First-principles data

compound, space group, system, functional, result
Ti5Se4, No. 87, -, DFT (r2SCAN), density of states within about 0.4 eV of the Fermi level 0.742 states/eV per atom
Zr6MnSn2, P-62m, -, optPBE-vdW, formation energy -0.36 eV/atom
FeNi6, R-3, "(10-11) surface, 4.1 Å film", HISS, net magnetic moment 1.28 μB/atom
YGeS, I4/mmm, "(100) surface, 3.7 Å film", rev-vdW-DF2, work function 4.70 eV